Simulation summary

individual boron adatom on the surface of monolayer 1T-HfS$_2$ by rev-vdW-DF2 (remark: not checked against measurements) => adsorption energy from the free atom (negative if bound) -3.442 eV
Si2 Zr1 (Cmcm), freestanding 2.48-nm-thick (010)-oriented thin film, 16-atomic-layer slab, both surfaces Si-terminated, unrelaxed spacing of 2.14 Å to the subsurface Zr layer, T = 300 K, transport along [001] by PBEsol + non-self-consistent spin-orbit coupling on rescaled r²SCAN geometries (remark: not checked against measurements) => ballistic conductance per width 13.3 G₀/nm, ballistic conductance per cross-sectional area 0.418 ×10¹⁵ S/m², ratio to the bulk's ballistic conductance per area 1.11, ratio to the bulk's conductivity (at the same constant relaxation time) 0.956
reaction CNH* → NH* + C* on D023-ZrAl3(110) by non-spin-polarized r²SCAN+rVV10//rev-vdW-DF2 (remark: the same calculation in rev-vdW-DF2 missed its lab check; these minima needn't be the lowest) => forward barrier from the local minimum just before the transition state 0.512 eV, reverse barrier from the local minimum just after the transition state 0.963 eV
bare amorphous Al2O3, etch step (*Cl)(*O)(*OH)2AlCl2 → the surface without it + AlCl3(g) (AlCl3 leaving; once the site has reacted with 3 HCl), at the Al that starts bonded to O at 1.87, O at 1.94, O at 1.99, Cl at 2.25, Cl at 2.35 and Cl at 2.43 Å, whose 1.94 Å bond breaks, whose 1.87 Å bond breaks, whose 1.99 Å bond breaks, 1.11 nm² cell by r²SCAN+rVV10 (remark: not checked against measurements; it's only for a move to another site; one patch of a glass that a learned potential made) => reaction energy (to the adsorbed products, before desorption) 0.22 eV
amorphous InGaO_x (In/Ga = 1/5), Ga atom (bonded to 4 O; 3.84 Å from the defect) at an O vacancy (charge 0; the missing O was bonded to 3 Ga; nearest metals Ga at 1.5 Å, Ga at 1.5 Å, Ga at 3.4 Å, Ga at 3.7 Å and Ga at 3.7 Å) by HSE06 on r²SCAN geometries (remark: such values missed their lab check; a learned potential made the glass; includes a lasting rearrangement of the glass) => quadrupole coupling C_Q of ⁷¹Ga 21.6 MHz
InAs(110) surface without adsorbates, reaction H2S(g) → SH* + H* (dissociative adsorption; SH goes to the In atom and H to the As atom) at two bonded surface atoms (bare In and bare As), 1.57 nm² surface cell by ωB97M-V//r²SCAN+rVV10 (remark: r2SCAN+rVV10 missed its lab check on barriers) => activation barrier (from the adsorbed state) 1.19 eV, transition-state energy (relative to the separated reactants) 0.47 eV, reverse barrier 1.32 eV
hydroxylated (111) surface of bixbyite-type In$_2$O$_3$, bearing 3.4 bridging OH groups per square nanometre, reaction O-H* + SnI4 → O-SnI3* + HI (first ligand exchange), 1.78 nm² surface cell by r²SCAN+rVV10 (remark: this method missed its lab check on barriers; a lower path may exist; the saddle may be that of another motion) => activation barrier (from the adsorbed state) 1.58 eV, transition-state energy (relative to the separated reactants) -0.16 eV, reverse barrier (from an intermediate) 0.43 eV, overall barrier (largest rise from any state to a later one, desorption included) 1.84 eV
IrCl(CO)$_3$ on the (111) surface of iridium precovered with 5.8 CO species per nm², surface cell area 1.03 nm² by RPBE//rev-vdW-DF2 (remark: the same calculation in rev-vdW-DF2 missed its lab check on clean surfaces; the layer rearranges into a higher form than its reference, and a lower one may exist) => adsorption energy (negative if bound) 0.09 eV
N$_2$H$_4$ on the bare tantalum (110) surface, intact molecule, surface coverage 0.81 nm^-2 by vdW-DF2 (remark: the same calculation in r2SCAN+rVV10 missed its lab check) => adsorption energy (negative if bound) -1.20 eV
five-coordinate site of α-AlF$_3$(01$\bar{1}$2), ligand transfer F* + B(CH3)3 → CH3* + BF(CH3)2, which hands CH3 to a top Al atom (originally bonded to 5 F), 1.92 nm² surface cell by r²SCAN+rVV10 (remark: this method missed its lab check on barriers) => activation barrier (from the adsorbed state) 0.67 eV, transition-state energy (relative to the separated reactants) -0.07 eV, reverse barrier (from the adsorbed products) 0.10 eV, overall barrier (largest rise from any state to a later one, desorption included) 1.99 eV
hydrogenated amorphous silicon (a-Si:H) containing 10% hydrogen (H$_{12}$Si$_{108}$ supercell), one Kr atom by rev-vdW-DF2 on r²SCAN+rVV10 geometries (remark: not checked against measurements; a learned potential made the glass; in some cells a lower path may be missing) => barrier to permeation (highest point of the easiest path through the glass, relative to the free gas, median over 5 cells) 4.44 eV, barrier to diffusion (highest point of the easiest path through the glass, relative to the lowest site, median over 5 cells) 4.69 eV
cubic diamond (C), Al-vacancy complex (AlC–VC), spin-polarized, total moment 1 μB at charge state 0 and 2 μB at charge state -1 by DD-r²SCAN (remark: such values missed their lab check) => relaxation energy (charge 0, from the geometry of charge -1) 0.26 eV, Huang Rhys factor (charge 0, from the geometry of charge -1) 4.5, effective phonon energy (charge 0, along the 0/-1 configuration coordinate) 57 meV, relaxation energy (charge -1, from the geometry of charge 0) 0.15 eV, Huang Rhys factor (charge -1, from the geometry of charge 0) 3.2, effective phonon energy (charge -1, along the 0/-1 configuration coordinate) 46 meV
B3 AlSb, Er at the Al position (ErAl), each chemical potential set to the energy per atom of the pure element by rev-vdW-DF2 with HSE06 band edges (remark: the guest's 4f shell is frozen; not checked against measurements) => formation energy with Fermi level in mid gap 0.20 eV, most stable charge with Fermi level in mid gap 0.00 e
diamond cubic Si (Fd$\bar{3}$m), substitutional Au impurity adjacent to a Cr interstitial (Au$_{\mathrm{Si}}$–Cr$_{\mathrm{i}}$), most stable geometry for each charge state by r²SCAN (remark: one charge would lose its carrier to a band) => transition level above valence band (0/-1) 0.84 eV, pressure coefficient of the transition level's height above the valence band (0/-1) 2 meV/GPa, pressure coefficient of the transition level's depth below the conduction band (0/-1) -20 meV/GPa
transition state of the gas-phase abstraction Rh(Me-amd)(CO)2 + NH2 → Rh(CH3NC(CH2)NCH3)(CO)2 + NH3, doublet path; Me-amd: N,N'-dimethylacetamidinate by ωB97X-D3(BJ) => magnitude of the imaginary frequency 1818 cm-1, total Hirshfeld charge on the first reactant's atoms 0.02 e, net spin population on the first reactant's atoms 0.43
HfZrO4 (Pc), Si on Hf's site next to Ta on Hf's site, polar orthorhombic phase, Hf and Zr in alternate (001) planes, charge 0, spin 1/2, about C1 symmetry, nucleus: Zr with 7 O at 2.06 to 2.26 Å, 3.35 Å from the atom with the most spin by DD-PBE0 on HSE06 geometries (remark: not checked against measurements; this charge is never the stable one; the sign means little, as η is near 1) => quadrupole coupling eQVzz/h of ⁹¹Zr -19.8 MHz
amorphous Al3O3N, reaction Al-O + H2 → Al-H + H-O of one molecule with one Al-O bond, at one 1.84 Å bond picked as typical, with the attacked Al bonded to 3 O and 1 N, and the leaving O to 3 Al at angles of 112° and 141° to the bond by rev-vdW-DF2 on r²SCAN+rVV10 geometries (remark: the same calculation in r2SCAN+rVV10 missed its lab check on reaction energies; a learned potential made the glass; other bonds change too; the search is unsure in glasses with a metal; the molecule falls apart with no barrier) => reaction energy (from the free gas and the empty glass, negative if favourable) 1.93 eV
amorphous InZnO_x (In/Zn = 1/2), O atom (bonded to 1 In and 3 Zn at 1.95 to 2.16 Å), quenched structure 6, no defects by r²SCAN (remark: such values missed their lab check; a learned potential made the glass) => quadrupole coupling C_Q of ¹⁷O 2.19 MHz, field-gradient asymmetry η 0.53
adsorbate-free Pd(111), O atom (in O2; bonded to O, and to Pd of the surface) of reacted O3 (split into O2 (on Pd) and O (on Pd)), coverage 0.95 × 10¹⁴ cm⁻² by r²SCAN+rVV10 (remark: other products may be lower) => bond length O-O 1.35 Å, bond length O-Pd (to the surface) 2.00 Å, height above the adsorbate-free surface's top heavy atom 1.9 Å
AlN(0001) slab with three F adatoms per four first-layer Al atoms, surface Al atom (bonded to 3 N and F; 1.8 Å below the adsorbate-free surface's top heavy atom) beside intact adsorbed HCl, coverage 1.00 × 10¹⁴ cm⁻² by r²SCAN ΔSCF on r²SCAN+rVV10 geometries (remark: its lab check passed, but had no case like this; the slab has an unscreened polarization field; the slab's own field lowers the top's lines by roughly 0.55 eV against the substrate's; at best metastable, as a reacted form is lower; a bond of the surface opens) => core-level Al 2p3/2 binding-energy shift (relative to the substrate's own line) 1.10 eV, initial-state part of the Al 2p3/2 shift (relative to the substrate's own line) 0.83 eV
C1 Hf1 (Fm$\bar{3}$m), Cr interstitial migration by r²SCAN => Bader charge of Cr (at the transition state) 0.75 e, magnetic moment of Cr (at the transition state) 0 μB, relaxation volume (at the transition state) 19.5 Å³, shortest Cr-C distance (at the transition state) 1.83 Å, shortest Cr-Hf distance (at the transition state) 2.10 Å
(110) face of molybdenum with 0.5 monolayer of atomic oxygen in a (2×1) superstructure on threefold-coordinated hollow sites, reaction MoO2Cl2 → MoO2Cl* + Cl* (dissociative adsorption), 1.12 nm² surface cell by r²SCAN+rVV10 (remark: this method missed its lab check on barriers; a lower path may exist; a structure isn't fully relaxed; its electronic state is in doubt; other bonds change too; the path was followed in a higher electronic state) => activation barrier (from the start of the path) 0.10 eV
C1 Si1 (F$\bar{4}$3m), Be_Si at the Si core of the 90° Shockley partial dislocation, Burgers vector 1/6⟨112⟩, line along ⟨110⟩, glide plane (111), core structure: glide set, with the double-period reconstruction, one defect per 12.3 Å of line by dielectric-dependent r²SCAN hybrid on r²SCAN geometries (remark: the same calculation in r2SCAN missed its lab check in Si) => binding energy to the dislocation (positive if they attract, Fermi level at mid-gap, charge 0 at the core and -1 in the bulk) 2.94 eV
monoclinic HfO$_2$, C at the O position adjacent to Nb at the Hf position (CO–NbHf), charge -2, spin 1/2, on the O site with 4 Hf at a mean 2.20 Å, about C1 symmetry, nucleus: Hf with 6 O at 2.08 to 2.29 Å and 1 C at 2.17 Å, 3.88 Å from the atom with the most spin by PBEsol on HSE06 geometries => net spin on the atom (in its Voronoi cell) 0.025 electrons